{"compound": "C3Ta5V", "space_group": "P3m1, trigonal", "method": "MS1", "density of states within about 0.4 eV of the Fermi level [states/eV per atom]": 0.318}